According to SevenNet-0 (machine-learned potential), Sr3Al2SnO9 (space group No. 164) has an elastic constant C44 of 61.46 GPa and a Poisson's ratio (Hill average) of 0.324. According to SevenNet-0 (machine-learned potential), a (100)-oriented SrHfPt surface (space group No. 129) (film thickness 9.3 Å) has a surface energy of 0.7 J/m2. According to PBEsol, a Mn dopant on a Cu site in CoCuSn4 (space group No. 123) (site fraction 1/4) has a density of states within about 0.4 eV of the Fermi level of 0.504 states/eV per atom, a spin polarisation near the Fermi level of -8.34 % and a largest spin moment on one atom of 2.558 μB. At the r2SCAN level, Pd3NiSe8 (space group No. 12) (remark: doubtful: it includes the strain energy of another functional's geometry) shows a formation energy of -0.3 eV/atom. At the LDA level, a (0001)-oriented Y3Co2 surface (space group No. 164) (film thickness 11.6 Å) shows a work function of 2.8 eV. At the HSE06 level, a neutral Ag antisite on the Cr site in Ag2NiCr2Se6 (space group No. 12) (33-site supercell) shows a net spin moment of the cell of 2.291 μB and a largest spin moment on one atom of 3.107 μB. At the HSE06 level, CdHg4S2Se3 (space group No. 44) shows a calculated band gap of 0.3 eV. At the r2SCAN level, a (11-20)-oriented CdZn3Se3Te surface (space group No. 156) (film thickness 8.2 Å) shows an electron affinity of 3.6 eV. According to r2SCAN+rVV10, a neutral S interstitial in Cd5ZnSTe5 (space group Pmm2) (24-atom cell, from the pure elements) has a formation energy of 0.8 eV. At the PBEsol level, a Ta dopant on a Ti site in ordered Hf0.75Ti0.25C (space group No. 12) (site fraction 1/6) shows a substitution energy of -0.2 eV. According to r2SCAN, Cd4HgS4Te (space group Imm2) (remark: doubtful) has a hole mass (harmonic mean over directions) of 0.278 m_e. At the PBEsol level, a (0001)-oriented MnPt3 surface (space group No. 194) (film thickness 9.0 Å) shows a work function of 5.4 eV. At the BEEF-vdW level, a neutral Ti vacancy (next to 6 Au, 6 Ti and 2 Zr) in ordered Zr0.25Ti0.75Au (space group No. 99) (32-site supercell) shows a density of states within about 0.4 eV of the Fermi level of 0.738 states/eV per atom. At the HSE06 level, a (11-20)-oriented Ba3SrPt3 surface (space group No. 148) (film thickness 9.3 Å) shows a calculated band gap of 0.0 eV. According to r2SCAN, a (010)-oriented LaYFe2CGe2 surface (space group No. 8) (film thickness 10.0 Å) (remark: doubtful) has a calculated band gap of 0.0 eV. At the PBEsol level, a (10-10)-oriented Ru3CuAl2 surface (space group No. 164) (film thickness 7.3 Å) shows a density of states within about 0.2 eV of the Fermi level of 0.736 states/eV per atom.